Calculated properties

According to a mean-field microkinetic model on r²SCAN+rVV10//rev-vdW-DF2 (worse than guessing on published processes), thermal-mode ALD Rh on Rh(111) (precursor: RhH(PF3)4, co-reactant: HCHO) (doses: 10 Pa for 2 s then 100 Pa for 10 s, with 5 s purges) (remark: this model missed its lab check; the slab's lower magnetic state isn't used; self-limited growth, with solid C favoured; the precursor alone deposits more if its residues can form a compound; growth that counts as self-limited may still rise with the dose) has a net per-cycle Rh growth at 200 °C of 14 atoms/nm².